Simulation summary

r2SCAN+rVV10 run on CsKSiTeS₂ in #12 finished: electrons per atom (filled shells, Cs 5p) = 6.0, band centre from the valence band top (filled shells, Cs 5p) = -8.17 eV, electrons per atom (filled shells, K 3p) = 6.0, band centre from the valence band top (filled shells, K 3p) = -13.59 eV, electrons per atom (filled shells, Si 3p) = 2.3, electrons per atom (filled shells, Te 5s) = 1.8
r2SCAN run on Ba3Al2F12 in Pnnm finished: electrons per atom (filled shells, Ba 5p) = 5.9, band centre from the valence band top (filled shells, Ba 5p) = -8.82 eV, electrons per atom (filled shells, Al 3p) = 0.5, band centre from the valence band top (filled shells, Al 3p) = -4.00 eV, electrons per atom (filled shells, F 2p) = 5.8, band centre from the valence band top (filled shells, F 2p) = -2.12 eV
r2SCAN run on Cu₂Ag₃Zn₇ in #10 finished: electrons per atom (filled shells, Cu 3d) = 9.8, band centre from the Fermi level (filled shells, Cu 3d) = -3.12 eV, electrons per atom (filled shells, Ag 4d) = 9.9, band centre from the Fermi level (filled shells, Ag 4d) = -5.38 eV, electrons per atom (filled shells, Zn 3d) = 10, band centre from the Fermi level (filled shells, Zn 3d) = -7.79 eV
r2SCAN run on K₂AgH₃ in #64 finished: electrons per atom (filled shells, K 3p) = 6.0, band centre from the valence band top (filled shells, K 3p) = -13.87 eV, electrons per atom (filled shells, Ag 4d) = 9.8, band centre from the valence band top (filled shells, Ag 4d) = -3.38 eV, electrons per atom (filled shells, H 1s) = 1.5, band centre from the valence band top (filled shells, H 1s) = -2.37 eV
r2SCAN+rVV10 run on Cs₂RbBAs₂ in #15 finished: electrons per atom (filled shells, Cs 5p) = 6.0, band centre from the valence band top (filled shells, Cs 5p) = -9.00 eV, electrons per atom (filled shells, Rb 4p) = 6.0, band centre from the valence band top (filled shells, Rb 4p) = -11.93 eV, electrons per atom (filled shells, B 2p) = 2.5, electrons per atom (filled shells, As 4s) = 1.6
r2SCAN run on RbPaV₂O₈ in #164 finished: electrons per atom (filled shells, Rb 4p) = 6.0, band centre from the valence band top (filled shells, Rb 4p) = -8.08 eV, electrons per atom (filled shells, Pa 6d) = 1.5, band centre from the valence band top (filled shells, Pa 6d) = -2.85 eV, electrons per atom (filled shells, Pa 5f) = 1.5, band centre from the valence band top (filled shells, Pa 5f) = -1.84 eV
r2SCAN+U run on Sr₃FeGe₂O₉ in #164 finished: electrons per atom (filled shells, Fe 3d) = 5.6, band centre from the Fermi level (filled shells, Fe 3d) = -5.78 eV, electrons per atom (filled shells, Ge 4s) = 0.6, band centre from the Fermi level (filled shells, Ge 4s) = -8.21 eV, electrons per atom (filled shells, Ge 4p) = 0.9, band centre from the Fermi level (filled shells, Ge 4p) = -5.05 eV
r2SCAN run on Ba₂AuIn₃Sn₄ in #115 finished: electrons per atom (filled shells, Ba 5p) = 6.0, band centre from the Fermi level (filled shells, Ba 5p) = -14.47 eV, electrons per atom (filled shells, Au 5d) = 9.7, band centre from the Fermi level (filled shells, Au 5d) = -4.42 eV, electrons per atom (filled shells, In 5s) = 1.2, band centre from the Fermi level (filled shells, In 5s) = -6.07 eV
r2SCAN run on Ta₅Ni in #12 finished: electrons per atom (filled shells, Ta 5d) = 4.0, band centre from the Fermi level (filled shells, Ta 5d) = -2.14 eV, electrons per atom (filled shells, Ni 3d) = 8.7, band centre from the Fermi level (filled shells, Ni 3d) = -2.33 eV
r2SCAN run on Ca₂NiPt₃Sb₄ in #115 finished: electrons per atom (filled shells, Sb 5p) = 3.7, band centre from the Fermi level (filled shells, Sb 5p) = -3.95 eV
r2SCAN run on BaGa2TiO6 in C2/c finished: electrons per atom (filled shells, Ba 5p) = 5.9, band centre from the valence band top (filled shells, Ba 5p) = -10.02 eV, electrons per atom (filled shells, Ga 4s) = 0.5, band centre from the valence band top (filled shells, Ga 4s) = -5.28 eV, electrons per atom (filled shells, Ga 4p) = 0.8, band centre from the valence band top (filled shells, Ga 4p) = -2.91 eV
r2SCAN run on Sc₃Pd₂Pt in #164 finished: electrons per atom (filled shells, Sc 3d) = 1.8, band centre from the Fermi level (filled shells, Sc 3d) = -2.69 eV, electrons per atom (filled shells, Pd 4d) = 9.3, band centre from the Fermi level (filled shells, Pd 4d) = -3.67 eV, electrons per atom (filled shells, Pt 5d) = 9.0, band centre from the Fermi level (filled shells, Pt 5d) = -3.95 eV
r2SCAN run on Ca₃Ni₂Al₂ in #57 finished: electrons per atom (filled shells, Ni 3d) = 9.0, band centre from the Fermi level (filled shells, Ni 3d) = -1.57 eV, electrons per atom (filled shells, Al 3p) = 3.0, band centre from the Fermi level (filled shells, Al 3p) = -1.78 eV
r2SCAN run on Cs₂CaP₂O₆ in #166 finished: electrons per atom (filled shells, Cs 5p) = 5.9, band centre from the valence band top (filled shells, Cs 5p) = -6.60 eV, electrons per atom (filled shells, P 3p) = 1.5, band centre from the valence band top (filled shells, P 3p) = -5.19 eV, electrons per atom (filled shells, O 2p) = 5.1, band centre from the valence band top (filled shells, O 2p) = -2.78 eV
r2SCAN run on La₃IrPd₂Sn₃ in #189 finished: electrons per atom (filled shells, La 5d) = 2.1, band centre from the Fermi level (filled shells, La 5d) = -2.33 eV, electrons per atom (filled shells, La 4f) = 0.2, band centre from the Fermi level (filled shells, La 4f) = -1.75 eV, electrons per atom (filled shells, Ir 5d) = 8.1, band centre from the Fermi level (filled shells, Ir 5d) = -2.46 eV
r2SCAN run on Mn₂CoGe in #44 finished: electrons per atom (filled shells, Mn 3d) = 5.7, band centre from the Fermi level (filled shells, Mn 3d) = -3.13 eV, electrons per atom (filled shells, Co 3d) = 7.8, band centre from the Fermi level (filled shells, Co 3d) = -2.79 eV, electrons per atom (filled shells, Ge 4s) = 1.5, band centre from the Fermi level (filled shells, Ge 4s) = -9.99 eV